Calculated properties

Al6P5As (space group P3m1) | PBEsol | static permittivity: 11
MgZnO2 (space group Cmmm), started as Cmmm (form 1) | SevenNet-0 (machine-learned potential) | volume: 13 Å³/atom